orthorhombic MgB7(001) covered by cubic ZrO2(111) by r2SCAN+rVV10 with HSE06 band edges => valence offset (film less substrate) -2.38 eV, conduction offset (film less substrate) 0.46 eV
a-ZrO2/W3La interface by r2SCAN (remark: a learned potential made the glass; this method failed a lab check: effective work function on HfO₂) => effective work function 3.542 eV
NiSi(100)/Si(111) junction with W replacing Ni at the interface, incorporated dose: 0.65x10^14 at/cm2 by r2SCAN (remark: the contact is strongly strained; an idealized interface; this method failed its lab check) => segregation energy (from the interior of NiSi) -0.71 eV
a-HfSiO4/Sr3Ba interface by r2SCAN (remark: a learned potential made the glass; this method failed a lab check: effective work function on HfO₂) => effective work function 3.593 eV
a-PrScO3 gate dielectric on GaN by r2SCAN (remark: a learned potential made the glass) => insulator density 5.162 g/cm³, insulator's optical permittivity 4.100
Pm-3m NdCd(100) on Fm-3m NiO(100) by r2SCAN+rVV10 (remark: this method failed a lab check: work of separation) => work of separation 2.65 J/m²
trigonal Hf2N2S(0001) covered by scheelite-type HfGeO4(112) by r2SCAN+rVV10 with HSE06 band edges => valence offset (film less substrate) -1.97 eV, conduction offset (film less substrate) 2.52 eV
Sn(100)/TaC(110) by r2SCAN+rVV10 => work of separation 2.65 J/m², work of adhesion (at most twice the metal's surface energy) 1.19 J/m², contact angle 0 degrees, spacing 2.30 Å